DFT results

Task: estimate the r2SCAN result for He trapped at a vacancy in W in Im-3m (He next to 14 W).
Answer: He vibrational energy ħω (lowest of three modes, frozen host lattice) 61 meV, second-lowest of the three local vibrational mode energies of He (host atoms fixed) 61 meV and highest He vibrational frequency ħω in the rigid-lattice approximation 61 meV

Task: estimate the r2SCAN result for He trapped at a vacancy of Ta in TaN in P-6m2 (He next to 6 N and 8 Ta).
Answer: He vibrational energy ħω (lowest of three modes, frozen host lattice) 59 meV, second-lowest of the three local vibrational mode energies of He (host atoms fixed) 59 meV and highest He vibrational frequency ħω in the rigid-lattice approximation 74 meV

Q: What does r2SCAN give for He_i diffusion in AlRu in Pm-3m (He surrounded by 1 Ru and 2 Al at the rate-determining saddle point for three-dimensional diffusion)?
A: The lower vibrational energy ħω of He perpendicular to the migration path (host atoms fixed) is 62 meV and the higher vibrational energy ħω of He perpendicular to the migration path (host atoms fixed) is 125 meV.

Q: What does r2SCAN give for He_i diffusion in Mo in Im-3m (highest saddle point along the three-dimensional migration path, He with 3 Mo in its first coordination shell)?
A: The lower vibrational energy ħω of He perpendicular to the migration path (host atoms fixed) is 75 meV and the higher vibrational energy ħω of He perpendicular to the migration path (host atoms fixed) is 79 meV.

Q: What does r2SCAN give for helium at an interstitial site in NiSi in Pnma (He at its preferred site, with 4 Si and 6 Ni in its coordination shell)?
A: The He vibrational energy ħω (lowest of three modes, frozen host lattice) is 75 meV, the second-lowest of the three local vibrational mode energies of He (host atoms fixed) is 90 meV and the highest He vibrational frequency ħω in the rigid-lattice approximation is 94 meV.